Compound & Space group & System & Theory & Result \\
\hline
Hg$_{6}$Mg$_{2}$S$_{5}$Se$_{3}$ & P3m1, No. 156 & +2.4% biaxial strain in the (11-20) plane & DFT (r2SCAN) & lattice strain perpendicular to the (11-20) planes -2.617 % \\
Hg$_{3}$Mn$_{2}$Hf & P4/mmm, No. 123 & - & hybrid DFT (HSE06) & theoretical E$_{g}$ 0.00 eV \\
AlInSe$_{2}$ & I-42d, No. 122 & - & DFT (PBEsol) & hole effective mass m$_{h}$* harmonically averaged over directions 0.431 m₀; single-crystal elastic constant C11 69.06 GPa; single-crystal elastic constant C12 43.78 GPa; single-crystal elastic constant C13 20.28 GPa; single-crystal elastic constant C33 25.23 GPa \\
C$_{12}$H$_{4}$Cl$_{4}$S$_{4}$ & P2$_{1}$/c, No. 14 & - & DD-RSH-CAM & theoretical direct band gap 4.458 eV \\